DFT results

formula & symmetry & system & theory & net magnetic moment of the simulation cell (spin only) [μB] & highest spin moment of any atom [μB] \\
\hline
ZrP$_2$O$_7$ & Pa$\bar{3}$ & $\mathrm{N_{O}}$ defect (next to 2 P), 1 out of 28 & PBE & 1 & 0.414 \\
LiF2H & R-3m & O substituting for F, 1 in 16 & PBE+D3 & 1 & 0.829 \\
aluminum trichloride (AlCl3) & #12 & substitutional Zn impurity at the Al site, 25% Zn-doped, under -1.5% (001) epitaxial strain & PBE+D3(BJ) & 0.999 & 0.069 \\
InAlO3 & P63/mmc & neutral In vacancy, 30-atom cell & PBEsol & 2.999 & 0.284 \\